Simulation summary

* methylated amorphous SiO2 (a model of SiOCH), with 2.8 Si-CH3 and 1.4 OH per nm², carrying the product of O-H* + MoCp2H2 → O-MoH2(C5H5)* + CpH, H2 adsorbed, 1.45 nm² cell, gas at 10 Pa: transition-state theory on HSE06-D3(BJ)//r²SCAN+rVV10 (remark: not checked against measurements; one patch of a glass that a learned potential made; the slab may have a lower form) lg θ$_{eq}$ for molecular adsorption at 250 °C, with no reactions considered -8.8
* bare Cu(111), AlCl3 adsorbed on a full inhibitor layer of aniline (bound by aniline → C6H6N* + ½ H2; 5.4 per nm²), less one molecule per cell,, 1.48 nm² cell, gas at 10 Pa: transition-state theory on r²SCAN+rVV10 (remark: not checked against measurements; it binds more strongly between the inhibitors; rates may be too high at low temperature; with estimated vibrations) lg θ$_{eq}$ for molecular adsorption at 250 °C, with no reactions considered -3.3
* bare W(110), HfCl4 adsorbed on a full inhibitor layer of (tert-butyl)(dimethylamino)dimethylsilane (bound by SiMe2(tBu)(NMe2) → SiC8H20N* + ½ H2; 2.0 per nm²), 1.48 nm² cell, gas at 10 Pa: transition-state theory on rev-vdW-DF2//r²SCAN+rVV10 (remark: not checked against measurements; it binds more strongly between the inhibitors; rates may be too high at low temperature; with estimated vibrations) lg θ$_{eq}$ for molecular adsorption at 250 °C, with no reactions considered -9.2
* amorphous HfO2 with 6.7 OH per nm², butylsilane adsorbed, 1.19 nm² cell, gas at 10 Pa: transition-state theory on rev-vdW-DF2//r²SCAN+rVV10 (remark: not checked against measurements; one patch of a glass that a learned potential made) lg θ$_{eq}$ for molecular adsorption at 250 °C, with no reactions considered -7.1
* bare TiN(100), MoCl5 adsorbed on a full inhibitor layer of 1,3-diisopropylimidazol-2-ylidene (bound by IiPr → C9H15N2* + ½ H2; 1.7 per nm²), less one molecule per cell,, 1.78 nm² cell, gas at 10 Pa: transition-state theory on r²SCAN+rVV10 (remark: not checked against measurements; its electronic state is in doubt; with estimated vibrations) lg θ$_{eq}$ for molecular adsorption at 400 °C, with no reactions considered 0.0
* bare amorphous Al2O3, tricarbonyl(2,3-dimethylbutadiene)ruthenium adsorbed, 1.11 nm² cell, gas at 10 Pa: transition-state theory on rev-vdW-DF2//r²SCAN+rVV10 (remark: this method missed its lab check on desorption; one patch of a glass that a learned potential made) lg θ$_{eq}$ for molecular adsorption at 250 °C, with no reactions considered -6.1
* clean (0001) surface of ruthenium, bis(cyclopentadienyl)dimethylhafnium adsorbed on a full inhibitor layer of 3-hexyne (bound by hexyne → C6H9* + ½ H2; 3.2 per nm²), less one molecule per cell,, 1.57 nm² cell, gas at 10 Pa: transition-state theory on optB88-vdW//r²SCAN+rVV10 (remark: not checked against measurements; with estimated vibrations) lg θ$_{eq}$ for molecular adsorption at 250 °C, with no reactions considered -7.8
* amorphous MoO$_3$ with 4.1 × 10¹⁴ OH/cm² (model of Mo native oxide), tricarbonyl(trimethylenemethane)ruthenium adsorbed on a full inhibitor layer of pyridine (bound by pyridine → C5H4N* + H*; 2.0 per nm²), 1.46 nm² cell, gas at 10 Pa: transition-state theory on r²SCAN+rVV10 (remark: not checked against measurements; a structure isn't fully relaxed; one patch of a glass that a learned potential made; with estimated vibrations) lg θ$_{eq}$ for molecular adsorption at 250 °C, with no reactions considered -5.9
* (0001) surface of β-Si$_3$N$_4$ bearing 6.0 Si-H bonds and 6.0 NH groups per square nanometer, MoF6 adsorbed, 1.50 nm² cell, gas at 10 Pa: transition-state theory on optB88-vdW//r²SCAN+rVV10 (remark: not checked against measurements; includes a rearrangement of the surface; the adsorbed molecule has a nearly broken bond) lg θ$_{eq}$ for molecular adsorption at 250 °C, with no reactions considered -0.2
* clean (110) surface of molybdenum, Mo(CO)6 adsorbed on a full inhibitor layer of butyltrihydroxysilane (bound by Si(nBu)(OH)3 → SiC4H11O3* + ½ H2; 5.2 per nm²), less one molecule per cell,, 1.54 nm² cell, gas at 10 Pa: transition-state theory on rev-vdW-DF2//r²SCAN+rVV10 (remark: not checked against measurements; the reference layer relaxed to a lower form; with estimated vibrations) lg θ$_{eq}$ for molecular adsorption at 250 °C, with no reactions considered -9.7